First-principles data

DD-PBE0 on HSE06 geometries run on HfO2 (Pca21), interstitial O next to interstitial O, charge +1, spin 1/2, about C1 symmetry, nucleus: O with 3 Hf at 2.04 to 2.18 Å, 2.44 Å from the atom with the most spin (remark: this charge is never the stable one; the electron may be partly the host's own) finished: ¹⁷O A_iso = -5.87 MHz, ¹⁷O dipolar hyperfine coupling T (A∥ = a_iso + 2T) = -9.46 MHz, ¹⁷O quadrupole coupling constant = 1.33 MHz, Voronoi spin population of the atom = 0.054 electrons
HSE06-D3(BJ) on r2SCAN+rVV10 geometries run on one N atom on free-standing monolayer h-BN with a six-atom hole (one ring) (remark: barely checked against measurements) finished: E(host) + E(free atom) − E(host + atom) at the lowest-energy site = 4.73 eV, E(adsorbed) − E(sheet) − ½E(N2), deepest site = 0.14 eV, ΔE_trap at the deepest site (relative to a pristine-sheet adatom, negative if trapped) = -4.53 eV
r2SCAN+rVV10 run on (101) surface of α-cristobalite SiO2 with 4.9 Q³ silanols/nm², band of the Si-O stretch of OH bonded to Si (mixed with the bend of OH bonded to Si; motion of the slab's own bonds; 8 modes per cell) at the reacting site before the step In-O-H* + HfCl4 → In-O-HfCl3* + HCl (earlier: InMe3 binds at O-H and loses Me as CH4, then H2O replaces the grafted group's Me with OH, releasing CH4 (twice)), cell area 1.6 nm² (remark: not checked against measurements) finished: per-cell infrared absorption intensity for light polarized normal to the surface = 460 km/mol
r²SCAN run on amorphous Ga-Zn oxide (Ga:Zn = 1:2), Ga atom (bonded to 5 O; 3.56 Å from the defect) at interstitial H (charge -1; as a hydroxyl; nearest metals Ga at 2.3 Å, Zn at 2.4 Å, Zn at 2.6 Å, Zn at 2.7 Å and Zn at 3.0 Å) (remark: such values missed their lab check; a learned potential made the glass; metals trap two of the electrons, and in HSE06 such forms are almost never as stable as charge +1; includes a lasting rearrangement of the glass) finished: C_Q(⁷¹Ga) = -24.8 MHz, EFG tensor asymmetry = 0.03
r²SCAN run on Σ5 (310)[001] symmetric tilt coincidence-site-lattice boundary in CsCl-type IrAl with Mo occupying the Ir site, area per solute atom of 0.85 nm² (remark: not checked against measurements) finished: ΔW_sep per solute atom (Rice-Wang), solute at the most stable site of either fracture surface, negative for embrittlement = 0.61 eV, work of separation with solute minus that without, per area (solute at the most stable site of either fracture surface) = 0.11 J/m^2, FS segregation energy of the solute from a substitutional site in bulk IrAl, minimum-energy site on either fracture surface (negative = bound) = 0.58 eV
optB88-vdW//rev-vdW-DF2 run on CH3 on Si-terminated tetragonal WSi2(112) with 14.5 preadsorbed Si atoms/nm², surface cell area 1.24 nm² (remark: the same calculation in rev-vdW-DF2 missed its lab check on clean surfaces; the surface itself rearranges; an adsorbed state may be short-lived; the search may have missed a lower arrangement of the layer) finished: adsorption energy (negative values indicate binding) = -3.38 eV, change in E_ads with respect to the pristine surface (positive = less strongly bound) = -0.51 eV
PW6B95-D3(BJ)//ωB97X-D3(BJ) run on the reactant complex of the gas-phase ligand exchange MoCl5 + Al(N(CH3)2)3 → Mo(N(CH3)2)Cl4 + Al(N(CH3)2)2Cl, doublet (remark: not checked against measurements) finished: ΔH(298 K) relative to separated reactants = -60.1 kJ/mol
r²SCAN run on N_Si at a Si dangling-bond site backed by three Si atoms near the Si(001)/SiO2 interface, at a depth of 0.8 Å in the Si from interface 2 (remark: one site in one model; shallow levels aren't counted) finished: most stable charge state over the full Si bandgap = 0.00 e
HSE run on interstitial K atom near the interface of a Si4O5N2 layer on Si(001), 0.3 Å into the Si from interface 2, bonded to 1 H + 2 N + 6 O at charge +1, bonded to 1 H + 2 N + 2 O + 2 Si at charge -1 (remark: one site in one model; shallow levels aren't counted; its depth differs with its charge) finished: most stable charge state over the full Si bandgap = 1 e
LAK on r2SCAN geometries run on amorphous mixed oxide of indium, gallium and zinc in the atomic proportions 2:1:2, Zn atom (bonded to 4 O; 3.82 Å from the defect) at an O vacancy holding two H (charge 0; as two H on metals; the missing O was bonded to 1 In, 1 Ga and 1 Zn; nearest metals Ga at 1.7 Å, Zn at 2.1 Å, In at 2.2 Å, Zn at 3.4 Å and Ga at 3.5 Å) (remark: such values missed their lab check; a learned potential made the glass; the sign means little, as η is near 1) finished: ⁶⁷Zn C_Q = -22.1 MHz
r2SCAN on r2SCAN+rVV10 geometries run on clean MgO(100) slab, N atom (bonded to H, C and Si, and to Mg of the surface; one of 2 alike) of intact adsorbed SiH2(NHtBu)2, adsorbate coverage of 0.71 per nm² finished: ground-state Bader charge of N = -1.57 e, net Bader charge of the core-ionized nitrogen atom, core-hole charge included = -1.37 e, number of electrons gained by the adsorbate on core-hole formation from Bader analysis, which overestimates the charge transfer = 0.14
r2SCAN with semicore states run on amorphous InZnO_x (In/Zn = 2/1), In atom (bonded to 5 O at 2.06 to 2.28 Å), melt-quench model no. 5, without defects (remark: such values missed their lab check, which had only other elements; a learned potential made the glass) finished: C_Q(¹¹⁵In) = -233 MHz
TASK run on interstitial O near the interface of Al2O3 on cation-terminated In0.5Ga0.5As(001), 6.0 Å into the In0.5Ga0.5As from interface 2, the lower cation-terminated (001) face of In0.5Ga0.5As against Al2O3, bonded to 1 As + 1 Ga + 1 In at charge +2, bonded to 2 Ga + 2 In at charge -2 (remark: one site in one model; one charge is only metastable; its depth differs with its charge; the same calculation in HSE06 missed its lab check) finished: E_t − E_v (+2/+1), In0.5Ga0.5As = -0.07 eV, E_t − E_v (+2/0), In0.5Ga0.5As = -0.16 eV, E_t − E_v (+1/0), In0.5Ga0.5As = -0.25 eV, E_t − E_v (0/-2), In0.5Ga0.5As = 0.95 eV
r²SCAN run on chromium at the Σ3 (112)[1-10] symmetric tilt grain boundary in fcc copper, substituting for Cu on the boundary plane, one solute atom per 0.63 nm² (remark: this method missed its lab check) finished: solute segregation energy, referenced to a substitutional site in bulk Cu (negative values favour segregation) = 0.02 eV
rev-vdW-DF2//r2SCAN+rVV10 run on bare rutile TiO2(110), ligand transfer O* + Hacnac → O-H* + acnac* (acnac = 4-iminopent-2-en-2-olate), which hands acnac to a top Ti atom (originally bonded to 5 O), 1.15 nm² cell (remark: not checked against measurements; sensitive to the slab's thickness) finished: intrinsic activation energy (relative to the adsorbed reactant) = 0.60 eV, transition-state energy relative to the separated reactants = -1.19 eV, E_b,rev = 0.23 eV
r2SCAN+rVV10 run on (Sc, Cl)-codoped ZrO2 in the antipolar Pbca structure (6.25% cation and 3.12% anion substitution, respectively), zero external stress, random alloy modelled by one Zr30Sc2O62Cl2 SQS (remark: not checked against measurements) finished: shortest cell edge in the pseudocubic setting = 5.056 angstrom, intermediate pseudocubic lattice parameter = 5.109 angstrom, longest pseudocubic lattice parameter = 5.286 angstrom
LAK on r2SCAN geometries run on amorphous mixed oxide of indium, gallium and zinc in the atomic proportions 2:3:1, Ga atom (bonded to 5 O; 2.58 Å from the defect) at interstitial H (charge +1; as a hydroxyl; nearest metals Ga at 2.6 Å, Ga at 2.6 Å, In at 2.7 Å, Zn at 2.8 Å and Ga at 2.8 Å) (remark: such values missed their lab check; a learned potential made the glass; includes a lasting rearrangement of the glass; the sign means little, as η is near 1) finished: C_Q(⁷¹Ga) = -22.7 MHz
LAK on r2SCAN geometries run on amorphous InGaO_x (In/Ga = 1/2), Ga atom (bonded to 4 O at 1.82 to 1.88 Å) (the lower in coupling of 2 such), melt-quench model no. 5, without defects (remark: such values missed their lab check; a learned potential made the glass) finished: C_Q(⁷¹Ga) = -13.6 MHz
harmonic transition-state theory on RPBE//rev-vdW-DF2 run on the reaction Rh(CH2CHCHCH2)(Cp)* → Rh(cyclo[CCHCHCHCH])(CH2CHCHCH2)* + H* on Rh(111) precovered with 10.2 O per nm², 1.57 nm² cell (remark: only an estimate, as no saddle converged; may be too fast, as any rise to the separated fragments isn't counted) finished: log10 of the reactive sticking coefficient at 300 °C, neglecting site blocking by the layer = -24.3
r²SCAN run on fluorine on the oxygen site in an amorphous HfO2/amorphous SiO2 stack between TiN(001) electrodes with 1.7 excess oxygen atoms per nm², 9.0 Å from the electrode's outer plane at interface 2 (with the amorphous SiO2) and 1.8 Å from the boundary between the oxides, in the amorphous SiO2, at a site bonded to 2 Si, 8.6×10¹³ per cm² (remark: one site in one model; includes a wider rearrangement of the stack; a lone defect's would differ; not checked against measurements) finished: defect formation energy at the electrode Fermi level, referenced to F2 and O2 molecules = 1.53 eV
r2SCAN+rVV10 run on Ge(111) with a full top-site H termination (one H per top Ge atom) after adsorbing 6.4 H per nm², 1.25 nm² surface cell (remark: a rebuilt layer, which a real surface needn't reach) finished: Q_Bader (mean, before modification) of surface Ge that ends up bonded to 1 added H = 0.00 e, ⟨q_Bader⟩ after modification, surface Ge coordinated by 1 added H = 0.30 e, ⟨d(Ge–Ge)⟩ of the intact back bonds before modification for surface Ge bonded to 1 of the added H atoms = 2.442 angstrom, mean bond distance from surface Ge carrying 1 added H to its back-bonded Ge neighbors, intact bonds, after modification = 2.427 angstrom
harmonic transition-state theory on rev-vdW-DF2 run on NO* → N* + O* on Al-terminated Ni2Al3(10-11) (remark: this method missed its lab check on barriers) finished: log10(k_f/s⁻¹) at 200 °C = 12.8, log10(k_f/s⁻¹) at 300 °C = 12.8, log10(k_f/s⁻¹) at 400 °C = 12.9, log10 of the reverse rate constant in s⁻¹ at 300 °C, per site at unit coverages = -17.9
GGA-PBEsol run on cluster of 5 Mg atoms on the bare InP(110) surface, lowest total energy among the structures sampled, no cluster-surface reaction (remark: the same calculation in r2SCAN+rVV10 missed its lab check; a larger cell may hold a lower, longer shape; the flat form isn't level) finished: E_f/atom, referenced to the bulk metal = 0.07 eV, per-atom atomization energy of the supported cluster, to free atoms and the bare surface = 1.64 eV, binding energy relative to separate adsorbed clusters of 3 and 2 atoms (positive if bound) = 0.24 eV
HSE06 on r2SCAN geometries run on AlN (P63mc), interstitial H at the threading screw (c-type) dislocation, Burgers vector [0001], line along [0001], lowest core structure found, one defect per 10.0 Å of line (remark: the same calculation in r2SCAN missed its lab check in Si) finished: binding energy to the dislocation (positive = attractive) at a Fermi level 1.8 eV above the VBM = 2.36 eV, binding energy to the dislocation (positive = attractive) at a Fermi level 3.94 eV above the VBM = 2.47 eV